First-principles data

Nb2Co3Si in P63/mmc / phonons alone in PBEsol, at 300 K / electron mean free path at 300 K: 1.3 nm
Y$_{2}$Rh$_{3}$Sn$_{5}$ in Cmc2$_{1}$ / phonons alone in PBEsol, at 300 K / electron mean free path at 300 K: 5.7 nm
CaAl2Ge2 in P-3m1 / phonons alone in PBEsol, at 300 K / electron mean free path at 300 K: 13.7 nm
Sc$_{3}$PS$_{2}$ in Immm / phonons alone in r2SCAN, at 300 K / electron mean free path at 300 K: 6.94 nm / intrinsic (phonon-limited) resistivity ρ$_{e}$-ph at T = 300 K (r²SCAN plus SOC correction, if any): 18.79 micro-ohm cm